HSE06 hybrid DFT gives silicon-site arsenic (AsSi) (site 1 of 2) in Co₄Mo₄GeSi₃ [C2] (1 out of 9) a N(E) within ~0.4 eV of EF of 0.362 states/eV per atom. r2SCAN meta-GGA predicts that BiY₃Te₂ [C2/m] has a cell volume per atom of 30.1 Å³ per atom. HISS predicts that fluorine-site oxygen (OF) (5-fold site) in TlFr₄F₅ [I4] (1 out of 15) has a computed E_LUMO − E_HOMO of 3.174 eV, a total spin magnetic moment of the cell of 1 Bohr magnetons and a maximum local spin moment of 0.636 Bohr magnetons. r2SCAN+rVV10 predicts that Fe substituting for Cu in Cu2CdSiS4 [Pmn21] (1 in 8) has a substitution energy E_sub of 0.81 eV. vdW-DF predicts that bismuth-site zinc (ZnBi) in trirutile-type Bi₂MgO₆ (1 out of 8) (remark: doubtful: it includes the strain energy of another functional's geometry) has a substitution energy E_sub of 2.20 eV. SevenNet-l3i5+D3(BJ) (machine-learned potential) predicts that ZrNa₂TeO₆ [R3̄] has a C44 of 49.39 GPa, a ν_VRH of 0.294, an isotropic aggregate VP of 6.660 km s⁻¹, a transverse sound velocity vt of the polycrystalline aggregate of 3.594 km s⁻¹ and a Debye temperature derived from elastic moduli of 518.8 K. HSE12s gives the (001) surface of CuPt₃Mn [Cmcm] (thickness t = 7.7 Å) (remark: not the ground state; doubtful: it includes the strain energy of another functional's geometry) a surface energy σ of 1.78 J/m2. DFT (PBEsol) gives iron-site nickel (NiFe) (16-fold site) in Fe₅Hf [F4̄3m] (1 out of 20) a substitution energy E_sub of 0.08 eV. r2SCAN meta-GGA predicts that the (010) surface of SnGeBi₂Se₅ [Cm] (thickness t = 11.6 Å) has an ionization potential of 4.82 eV. optPBE-vdW predicts that Ga₂Fe₃Ge₄ [Cmcm] has a net magnetization of 0.19 μB/atom. TASK gives neutral interstitial cesium (Csᵢ) in Cs₂PoBr₆ [Fm3̄m] (supercell size: 36 atoms) a computed max. energy gap near EF of 3.168 eV and a computed E_LUMO − E_HOMO of 0.000 eV. DFT (PBEsol) gives oxygen-site phosphorus (PO) (site 3 of 3) in Ag₂SeO₃ [P2₁/c] (with 8.33% phosphorus) a cell length a of 4.670 Å, a b lattice parameter of 10.64 Å, a length of lattice vector c of 7.107 Å, an average distance from the dopant site to its nearest neighbor of 2.347 Å and a change in cell volume per atom of 3.632 %. rev-vdW-DF2 gives bromine-site tellurium (TeBr) in ordered ZrBr₀.₅Cl₂.₅ [Amm2] (1 out of 4) (remark: doubtful) a substitution energy E_sub of 1.09 eV. DD-r2SCANH predicts that a neutral missing oxygen atom (VO) (next to 1 Si and 3 Zn) in Zn₃MgSi₂O₈ [Imm2] (supercell size: 28 atoms) has a computed max. energy gap near EF of 3.460 eV and a computed E_LUMO − E_HOMO of 3.460 eV. optB88-vdW predicts that Ag₃Au₁₃ [Amm2] (remark: doubtful) has a N(E) within ~0.4 eV of EF of 0.269 states/eV per atom. DFT (PBEsol) gives Cu₃YLa₂O₆ [C2/m] a lowest ω_opt(Γ) (< 0 if imaginary) of 61.64 cm^-1. DFT (PBEsol) predicts that the (112̄0) surface of Zn₂Ag₂MgSr [P3̄m1] (thickness t = 6.8 Å) has a computed energy gap of 0.00 eV. SevenNet-l3i5 (machine-learned potential) gives the (010) surface of double perovskite ReLa₂LiO₆ (thickness t = 11.3 Å) a surface energy σ of 0.90 J/m2. r2SCAN+rVV10 gives TiPdTe4 [P-3m1] a N(E) within ~0.4 eV of EF of 0.589 states/eV per atom. DFT-LDA gives the (112̄0) surface of Zn₂Hg₂S₃Te [P3m1] (thickness t = 6.1 Å) an electron affinity χ of 4.25 eV. HSE06 hybrid DFT gives a neutral missing antimony atom (VSb) in La₅Ge₂Sb [Fmmm] (32-atom cell, μi = μi(pure element)) (remark: doubtful: it includes the strain energy of another functional's geometry) an E_form of 3.93 eV. r2SCAN meta-GGA predicts that a neutral lead-on-copper antisite defect (PbCu) in PbCuF₆ [P1̄] (supercell size: 32 atoms) has a computed E_LUMO − E_HOMO of 0.293 eV. r2SCAN meta-GGA predicts that the (101̄0) surface of Pt₂Fe [P6̄2m] (thickness t = 19.1 Å) has a net magnetization of 1.36 μB/atom. PET-OMat-S (machine-learned potential) predicts that sulfur-site phosphorus (P_S) (4-fold site) in V₃S₄ [P6₃/m] (1 out of 16) has a substitution energy E_sub of 1.02 eV.